{"compound": "ordered Hf0.5Ti0.5O2", "space_group": "P21/m, no. 11", "system": "(010) facet, 7.3 Å thick layer", "method": "hybrid DFT (HSE06)", "computed smallest direct gap [eV]": 5.130}
{"compound": "ordered InAs0.5Sb0.5", "space_group": "P3m1, no. 156", "system": "(11-20) facet, 8.9 Å thick layer", "method": "DFT-PBEsol", "surface energy [J/m^2]": 0.4}
{"compound": "diamond cubic Si", "space_group": "Fd-3m", "method": "HSE06@PBE", "computed widest band gap in the vicinity of the Fermi level [eV]": 1.149, "computed energy of the lowest unoccupied state relative to the highest occupied state [eV]": 1.149, "lab value": "band gap 1.11 eV (300 K)"}
{"compound": "ordered GaSe0.5S0.5", "system": "neutral vacant Se site (VSe) in a sheet, supercell of 36 atoms", "method": "rev-vdW-DF2", "remark": "doubtful", "VBM depth below vacuum [eV]": 6.0}
{"compound": "cubic argentous oxide", "system": "(111) facet, 10.9 Å thick layer", "method": "PET-OMat-S (machine-learned potential)", "surface energy [J/m^2]": 0.5}
{"compound": "Li2Ag4ZnGa", "space_group": "P4/mmm, no. 123", "method": "SevenNet-0 (machine-learned potential)", "energy of mixing ΔE_mix (reference states: LiAg2Ga and LiAg2Zn, both in space group Fm-3m) [meV/atom]": -4.939}
{"compound": "beta-Ga2O3", "space_group": "C2/m", "system": "(100) surface, 17.9 Å film", "method": "revPBE+D3(BJ)", "VBM depth below vacuum [eV]": 6.9}
{"compound": "TiVSi4", "space_group": "Amm2, no. 38", "system": "(010) facet, 7.0 Å thick layer", "method": "SevenNet-0 (machine-learned potential)", "surface energy [J/m^2]": 1.6}
{"compound": "w-BN", "space_group": "P63mc", "system": "(11-20) surface, 6.4 Å film", "method": "DFT-PBE", "electron affinity χ [eV]": 2.9, "lab value": "BN (cubic, F-43m): electron affinity -0.3 eV"}
{"compound": "InAlO3", "space_group": "R3c, no. 161", "method": "DFT-PBE", "lattice parameter a [Å]": 5.197, "lattice constant c [Å]": 13.52, "crystal density [g/cm3]": 5.981, "mean nearest-neighbor separation [Å]": 1.950, "mean nearest-neighbour (NN) distance of aluminum for a coordination number of 6 [Å]": 1.960}
{"compound": "InSbSe3", "space_group": "R3m, no. 160", "system": "two-dimensional (2D) nanosheet, 2-layer", "method": "DFT (LDA)", "computed energy band gap [eV]": 0.4, "lab value": "bulk InSbSe3 (α, orthorhombic): band gap 1.1 eV"}
{"compound": "Sn3Si2CGe4", "space_group": "Imm2, no. 44", "system": "(100) facet, 4.0 Å thick layer", "method": "DFT (r2SCAN)", "remark": "doubtful: it includes the strain energy of another functional's geometry", "surface energy [J/m^2]": 0.6}
{"compound": "selenium monosulfide", "space_group": "P4/mmm, no. 123", "system": "(001) facet, 16.5 Å thick layer", "method": "DFT (r2SCAN)", "work function [eV]": 5.6}
{"compound": "tetragonal silicon(IV) sulfide", "space_group": "I-42d, no. 122", "system": "(110) facet, 10.0 Å thick layer", "method": "HSE06@PBE", "computed smallest direct gap [eV]": 3.610}
{"compound": "CoSnO3", "space_group": "R32", "method": "rigid-ion Morse (force field)", "B0 [GPa]": 153}
{"compound": "W3MoSe4Te2S2", "space_group": "Pm, no. 6", "method": "LDA+SOC", "remark": "doubtful: it includes the strain energy of another functional's geometry", "formation energy from the elements [eV/atom]": -0.6}
{"compound": "NaYSe2", "space_group": "R-3m, no. 166", "method": "DFT-PBEsol", "mean electronic dielectric constant ε∞": 6.208, "direction-averaged n(0)": 2.492, "optical birefringence (extraordinary minus ordinary)": -0.351}
{"compound": "rock-salt caesium chloride", "system": "(110) facet, 7.5 Å thick layer", "method": "HSE06+D3(BJ)", "electron affinity χ [eV]": 1.2}
{"compound": "WMoTe2S2", "system": "two-dimensional (2D) nanosheet", "method": "DFT (LDA)", "electron affinity χ [eV]": 4.0}
{"compound": "Ru4Ge3C", "space_group": "R3, no. 146", "system": "neutral vacant Ru site (VRu) (site 1 of 2), 32-atom cell, μi = μi(pure element)", "method": "DFT-PBE", "E_f [eV]": 0.8}
{"compound": "Li2NbBiO6", "space_group": "R-3, no. 148", "method": "DFT-PBEsol", "ΘD (elastic) [K]": 525.3}
{"compound": "VSnS4", "space_group": "P2/m, no. 10", "method": "hybrid DFT (HSE06)", "maximum site-projected spin moment [μ_B]": 1.141}
{"compound": "Pd2LiBi", "space_group": "P4/mmm, no. 123", "method": "PET-OMat-S (machine-learned potential)", "GH [GPa]": 16.48, "Young's modulus E in the Hill approximation [GPa]": 46.43, "second-order elastic constant C11 [GPa]": 88.81, "second-order elastic constant C12 [GPa]": 81.83, "second-order elastic constant C13 [GPa]": 75.74, "second-order elastic constant C33 [GPa]": 127.8}
{"compound": "Ca2F3Cl", "space_group": "R3m, no. 160", "system": "(11-20) facet, 7.8 Å thick layer", "method": "HSE06@PBE", "VBM depth below vacuum [eV]": 7.7}
{"compound": "zinc germanium dinitride", "space_group": "R3m, no. 160", "method": "DFT-PBE", "softest optical mode frequency at q = 0 (negative if unstable) [cm⁻¹]": 120.0}
{"compound": "MnBi2Se4", "space_group": "P-1, no. 2", "system": "neutral vacant Se site (VSe) (site 3 of 4), supercell of 28 atoms", "method": "DFT-PBEsol", "remark": "not the ground state", "cell spin magnetic moment [μ_B]": 20, "maximum site-projected spin moment [μ_B]": 4.094}
{"compound": "gadolinium trichloride", "space_group": "P63/m, no. 176", "method": "LAK", "maximum site-projected spin moment [μ_B]": 6.717}
{"compound": "LaNiBN", "space_group": "P4/nmm", "system": "(100) surface, 5.6 Å film", "method": "DFT (r2SCAN)", "density of states within about 0.2 eV of the Fermi energy [states/eV per atom]": 0.491}
{"compound": "GdS", "space_group": "Fm-3m", "system": "(110) surface, 7.8 Å film", "method": "DFT-PBEsol", "remark": "not the ground state", "maximum site-projected spin moment [μ_B]": 6.825}
{"compound": "InGaAsBi", "space_group": "R3m, no. 160", "system": "(11-20) facet, 4.5 Å thick layer", "method": "DFT-PBE", "electron affinity χ [eV]": 3.7}
{"compound": "Al2NP", "space_group": "P3m1", "system": "(11-20) surface, 5.2 Å film", "method": "r2SCAN+D4", "electron affinity χ [eV]": 3.7}
{"compound": "alpha-lead(II) orthovanadate", "system": "substitutional Al on the Pb site (Al_Pb) (8-fold site), 1-in-6 replacement", "method": "DFT-PBEsol", "substitutional energy [eV]": -1.4}